Simulation summary

Calculations on the (11-20) surface plane of ferroelectric lithium niobate (R3c) (10.1 Å film) with DFT-LDA yield an E_vac − E_CBM of 4.17 eV. Experimentally, LiNbO3 (R3c) has an electron affinity of 1.5 eV.
Calculations on the (0001) surface plane of corundum-type indium(III) oxide (9.8 Å film) with WC (remark: doubtful: it includes the strain energy of another functional's geometry) yield a surface energy γ of 1.12 J m⁻².
Calculations on Nb3NiZn (I4mm) with PET-OMat-S (machine-learned potential) yield a compression modulus of 155 GPa.
With GGA-PBEsol, we obtain for the (11-20) surface of In4NP3 (R3m) (4.1 Å film) an E_vac − E_CBM of 3.70 eV.
With WC, we obtain for a sheet of MoSTe (R3m) (1 layer) (remark: doubtful) an ionisation energy of 4.47 eV.
With AM05, we obtain for a neutral N_i center in La2Pt3AuSi4 (C2) (30-atom cell, from the pure elements) (remark: doubtful: it includes the strain energy of another functional's geometry) a ΔE_f of 0.05 eV.
Calculations on a neutral Cu-on-Se antisite in CuZn2InSe4 (I-42m) (32-atom cell, from the pure elements) with r2SCAN meta-GGA yield a ΔE_f of 3.91 eV.
With TPSS, we obtain for CaPd2Si2 (I4/mmm) a density of electronic states g(E) within roughly 0.4 eV on either side of the Fermi level of 0.507 states/eV per atom.
Calculations on a neutral Bi vacancy in rhombohedral BiFeO3 (R3c) (30-atom cell) with LAK yield a total magnetic moment per cell of 1 μ_B and a maximum local spin moment of 4.015 μ_B.
With GGA-PBE, we obtain for a neutral C_Si center in C4Si (R-3m) (70-atom cell, C-rich) (remark: doubtful: it includes the strain energy of another functional's geometry) a ΔE_f of 1.50 eV.
With GGA-PBE, we obtain for a neutral V_Ce center in MgCu2-type cerium dialuminide (24-atom cell) a density of electronic states g(E) within roughly 0.4 eV on either side of the Fermi level of 1.722 states/eV per atom, a spin polarization near E_F of 47.85 % and a maximum local spin moment of 0.709 μ_B.
Calculations on the (100) surface plane of Cd3S2Se (Imm2) (8.4 Å film) with r2SCAN meta-GGA yield a nearest-neighbor distance averaged over all atoms of 2.512 angstrom, a film thickness (nucleus to nucleus) of 6.934 angstrom and a shortest nearest-neighbor distance of 2.472 angstrom.
With PBE+D3(BJ), we obtain for the (110) surface of RbKBrI (P4/mmm) (10.6 Å film) a surface energy γ of 0.18 J m⁻².
Calculations on CrMo3C2N2 (P-6m2) with PET-OMAD-S (machine-learned potential) yield an atomic volume of 9.5 Å³ per atom.
With GGA-PBEsol, we obtain for ordered Mg0.25Cd0.25Zn0.5O (Amm2) a hole eff. mass (directional harmonic avg.) of 0.486 m₀.
Calculations on a neutral Sn_S center (next to 3 Ti) in Ti3SnS8 (P-3m1) (36-atom cell, from the pure elements) with PBE+D3(BJ) yield a ΔE_f of 0.59 eV.
With GGA-PBE, we obtain for the (100) surface of BaFe2S4 (I4/m) (3.6 Å film) (remark: doubtful) a density of electronic states g(E) within roughly 0.2 eV on either side of the Fermi level of 1.355 states/eV per atom.
Calculations on IrNiSi4 (R-3m) with MACE-MPA-0 (machine-learned potential) yield an atomic volume of 14.6 Å³ per atom.
With GGA-PBEsol, we obtain for ordered Na0.5Li0.5AgIn2S4 (C2) a theoretical density of 4.133 g/cm³, a nearest-neighbor distance averaged over all atoms of 2.481 angstrom, a unit-cell parameter a of 8.311 angstrom, a b-axis length of 11.17 angstrom, a c of 8.320 angstrom and a cell angle beta (conventional cell) of 90.03 °.
Calculations on the (100) surface plane of MnCoF4 (Cmmm) (6.7 Å film) with r2SCAN meta-GGA (remark: not the ground state) yield an E_vac − E_CBM of 5.09 eV.
Calculations on a Si_P center (site 5 of 6) in In2GaP3 (P3m1) (4.17% Si) with r2SCAN meta-GGA (remark: doubtful) yield a total magnetic moment per cell of 0.333 μ_B and a maximum local spin moment of 0.037 μ_B.
Calculations on a Zr_Ti center in TiPt3 (Cmmm) (under -0.5% of biaxial strain in the (110) plane, 12.5% Zr) with GGA-PBEsol yield a unit-cell parameter a of 5.485 angstrom, a b-axis length of 5.570 angstrom, a c of 3.879 angstrom, a mean dopant-site bond length (CN = 12) of 2.791 angstrom and a ΔV/V (per-atom volumes) of 0.627 %.
With GGA-PBEsol, we obtain for Cs2Pd2PtS4 (Fmmm) a mean separation ⟨d⟩ between palladium and its 4 closest neighbors of 2.345 angstrom.
Calculations on a nanosheet of ordered SnSe0.25S0.75Te with MACE-MPA-0 (machine-learned potential) yield a ΔE_f of -0.23 eV atom⁻¹.